Computed values

NdSc4BiSb4 (I4/m, #87) / r2SCAN / volume: 27.4 Å³ per atom
Mo2CS2 (Cmcm, #63) / r2SCAN / volume: 19.6 Å³ per atom